r2SCAN+rVV10 with HSE06 band edges gives a titanium trialuminide (112) contact to niobium pentoxide (100) (remark: this method failed a lab check: a barrier's change between two metals on one substrate) a Φ_Bn of 0.27 eV and a Φ_Bp of 3.84 eV.
r2SCAN with HSE06 band edges predicts that the TaPt₃–indium phosphide (110) interface (remark: this method failed its lab check) has a Φ_Bn of 0.34 eV and a Φ_Bp of 1.00 eV.